{"formula": "BaSr3Au4", "sg": "Im-3m", "xc": "r²SCAN", "unscreened plasma energy of free electrons [eV]": 5.27, "lowest plasmon [eV]": 9.60, "plasmonic quality −ε1/ε2 at 633 nm": 0.54, "sunlight absorbed by an opaque piece [%]": 40, "daylight through a 10 nm film [%]": 62, "mean interband ε2 from 800 to 2500 nm": 10}
{"formula": "AlZnAu6Mg2", "sg": "P-1, triclinic", "xc": "r²SCAN", "electrons per atom (filled shells, Au 5d)": 9.7, "band centre from the Fermi level (filled shells, Au 5d) [eV]": -5.01, "electrons per atom (filled shells, Zn 3d)": 10, "band centre from the Fermi level (filled shells, Zn 3d) [eV]": -7.75, "electrons per atom (filled shells, Al 3p)": 2.7, "band centre from the Fermi level (filled shells, Al 3p) [eV]": -4.34}